Simulation summary

When rhombohedral HgHfCl6 [#148] (+3% uniaxial strain along [0001]) is calculated with HISS, the calculated VBM–CBM gap is 3.94 eV.
We ran HSE06 on Ge3SeTe2 [P3m1] (-1.2% biaxial strain in the (0001) plane) and found that its calculated VBM–CBM gap is 0.63 eV.